Computed values

With r2SCAN+rVV10, we obtain for the (0001) surface of Lu2HgSe2S2 in R-3m (remark: the crystal distorts in a learned potential) an E_vac − E_VBM (semilocal DFT) of 6.89 eV and an EA (semi-local DFT) of 5.37 eV.